DFT results

With ωB97M-V//ωB97X-D3(BJ), we obtain for the gas-phase dissociative electron attachment e⁻ + FeCl(CO)4 → Fe(CO)4 + Cl⁻ (remark: not checked against measurements; a ground state's spin is unsure) a thermochemical onset at 0 K of -0.35 eV.
With r²SCAN+rVV10, we obtain for barium-doped HfO<sub>2</sub> in the polar Pca2_1 phase, Ba on 3.12% of cation sites with compensating V_O on 1.56% of O sites ((111) layer under equibiaxial strain of +2%, one Hf<sub>31</sub>BaO<sub>63</sub> special quasi-random cell, domain-wall-free switching with interchange of spacer and polar sublayers) (remark: this method missed its lab check; real films switch at far lower fields) an intrinsic coercive field from max. dE/dP along the path, forward switching of 12.7 MV/cm and an intrinsic E<sub>c</sub> from the steepest slope of the path (backward) of 12.0 MV/cm.
Calculations on TiO<sub>2</sub> in the rutile structure ((110) film strained 50% of the way to the lattice of SnO2, space group Ima2) with DFT-PBEsol (remark: not checked against measurements; its symmetry isn't settled) yield a lowest zone-centre optical mode frequency (24-atom cell, LO–TO splitting neglected) of 5 cm^-1 and a maximum optical phonon frequency at Γ (24-atom cell, LO–TO splitting neglected) of 808 cm^-1.
Calculations on an O atom (bonded to 3 Ga; 2.79 Å from the defect) (the lower in coupling of 2 such) at interstitial H (charge -1; as H on metal; nearest metals Ga at 1.5 Å, Ga at 2.3 Å, Ga at 3.0 Å, Ga at 3.4 Å and Ga at 3.5 Å) in Ga<sub>2</sub>O<sub>3</sub> with an amorphous structure with DFT-r2SCAN (remark: such values missed their lab check; a learned potential made the glass; usually not the lowest form at this charge; includes a lasting rearrangement of the glass) yield a NQCC C_Q for ¹⁷O of 4.95 MHz and a quadrupole asymmetry parameter η of 0.42.
With harmonic transition-state theory on optB88-vdW//rev-vdW-DF2, we obtain for Mo–(CH<sub>3</sub>)<sub>3</sub>CN bond cleavage in adsorbed Mo((CH<sub>3</sub>)<sub>3</sub>CN) on Mo(110), with both fragments staying adsorbed (remark: the same calculation in rev-vdW-DF2 missed its lab check on barriers; a bond is so stretched that an adsorbate may be little more than its pieces; a ligand is bound by another atom than usual; the saddle has no imaginary mode on a rigid slab; the barrier may be far too high, as the path may not begin at the reactant's lowest pose) a log10 of the forward rate coefficient in s⁻¹ at 200 °C of 6.5, a log10 of the forward rate coefficient in s⁻¹ at 300 °C of 7.6 and a log10 of the forward rate coefficient in s⁻¹ at 400 °C of 8.4.
With DFT-r2SCAN, we obtain for a hydrogen–antimony defect pair (H<sub>i</sub>–Sb<sub>Si</sub>) in silicon (charge 0, C3v symmetry, local vibrational mode: the highest of 2, mainly a stretch of Si-H) (remark: the neighbours' giving way would lower it by roughly 2%) a single-mode anharmonic fundamental ν<sub>01</sub> of 1634 cm^-1, a first overtone ν<sub>02</sub> (anharmonic) of 3171 cm^-1, an anharmonic fundamental ν<sub>01</sub> after H → D isotopic substitution of 1190 cm^-1, a hydrogen-to-deuterium ratio of anharmonic vibrational wavenumbers of 1.374 and a relative anharmonic correction to the harmonic frequency of -5.7 %.
With PBEsol ΔSCF on HSE06 geometries, we obtain for an O atom (bonded to 1 Si at 1.60 Å and 1 Hf at 1.94 Å with an angle of 104°; 0.5 Å into the amorphous SiO2 from the SiO2/HfO2 interface nearest the channel's upper face) in a stack of HfO2/SiO2 on Si(001) (model 2) (remark: atoms' shifts narrowly missed their lab check; one small model of the interface; a final state kept from drawing electrons into an empty level) a shift in oxygen 1s binding energy from the average for atoms inside the amorphous SiO<sub>2</sub> layer atop the channel of -1.21 eV, an O 1s initial-state shift with respect to the average binding energy in the interior of the amorphous SiO<sub>2</sub> on top of the channel of -0.69 eV and a total minus initial-state O 1s core-level shift, both relative to the mean line inside the amorphous SiO<sub>2</sub> on the channel's upper face of -0.52 eV.
With RPBE//rev-vdW-DF2, we obtain for Hdmpd adsorbed on Ru(10-11) (Hdmpd: 2,4-dimethyl-1,3-pentadiene) (remark: the same calculation in rev-vdW-DF2 missed its lab check on binding energies) a Gibbs adsorption energy within the harmonic approximation at 200 °C and 10 Pa of 0.64 eV, a Gibbs adsorption energy within the harmonic approximation at 300 °C and 10 Pa of 0.95 eV and a Gibbs adsorption energy within the harmonic approximation at 400 °C and 10 Pa of 1.26 eV.